CdZn2As2 (R-3m) / HSE / density of states within about 0.2 eV of the Fermi level: 0.147 states/eV per atom
Cu2Te (P63/mmc) / HSEsol / calculated band gap: 0.22 eV; vs expt.: Cu2Te (hexagonal): band gap 1.1 eV (300 K, direct, uncertain)